Calculated properties

Within LDA, the (100) face of Zn₅Au₂Ir (space group I4/mmm) (4.0 Å thick layer) (remark: doubtful: the cells may differ in a second way, such as a distortion that only some of them made, so their differences needn't come from the stated change) is found to have a work function of 4.12 eV.

In the lab, TaSi2 (P6222) shows a work function of 4.71 eV (298 K). Within PBEsol, the (112̄0) face of hexagonal tantalum disilicide (7.9 Å thick layer) is found to have a work function of 4.36 eV.

The (110) face of ordered CaSnAs₀.₅P₀.₅ (space group P4mm) (8.9 Å thick layer) was studied in HSE06 (remark: doubtful: the k-mesh, or the interpolation on it, may be too coarse), where its work function equals 3.68 eV.

Within LDA, the (110) face of GaNi₂Zr₂Sb (space group I4̄2d) (8.4 Å thick layer) is found to have a work function of 4.07 eV.

Within HSE06, the (110) face of AlCuIrZr (space group F4̄3m) (8.9 Å thick layer) is found to have a work function of 3.87 eV.

The (010) surface of W4Mo4Cr (space group Fmmm) (18.7 Å film) was studied in PBEsol, where its work function equals 4.42 eV.

The (111) face of Co₆Hf₂B (space group Fm3̄m) (4.3 Å thick layer) was studied in PBEsol, where its work function equals 4.75 eV.

Within r²SCAN, a (101̄0)-oriented film of Ir₃Mg₂Sb (slab thickness of about 8 Å, indexed in the ordered cell, Mg atoms nearest the surface replaced with Cd) is found to have a work function of 4.57 eV.

A neutral S-on-Br antisite in a sheet of ZrSHBr (48-atom cell) was studied in HSE06 (remark: doubtful: the k-mesh, or the interpolation on it, may be too coarse), where its work function equals 7.29 eV.

The (100) face of CoHfSi (space group P4/nmm) (7.4 Å thick layer) was studied in r²SCAN, where its work function equals 4.11 eV.

Within vdW-DF2, a Sn atom occupying a vanadium lattice site (Sn(V)) in a sheet of V₂PtS₆ (on 1 of 6 sublattice sites) (remark: doubtful) is found to have a work function of 6.13 eV.

A (001)-oriented film of Mn₆MoTi₅ (around 12 Å thick, {110} surface in the parent cubic setting, substitutional Hf on the outermost Ti sites) was studied in SOGGA, where its work function equals 4.29 eV.